Computed values

With DFT (r2SCAN), we obtain for a random substitutional alloy of Fe0.25Co0.75Si (No. 198) a mixing enthalpy of 1.1 meV per atom, a ΔH_mix/[x(1 − x)] of 0.011 eV per shared site, a density ρ of 6.73 g/cm3 and a relative volume of mixing ΔV_mix/V_Vegard of 0.0 %. With r2SCAN with HSE06 band edges, we obtain for a N-on-O substitution in BaPd(PO4)2 (No. 12) (site 8j at 0.01 0.26 0.31) a FWHM at 300 K of the luminescence from hole capture by a centre of charge -1 of 0.56 eV. With r2SCAN+rVV10, we obtain for the (100) surface of C6H8ClCuN2 (No. 15) (terminated by 2 H over H, from the bulk band edges) a CBM depth below vacuum of 2.36 eV. With DFT (r2SCAN), we obtain for a neutral Ag monovacancy in Ti-Ag compound Ti2Ag (No. 139) (Ag-rich) a formation energy before geometry optimization of 1.50 eV and a ΔM_net of 0.0 μ_B.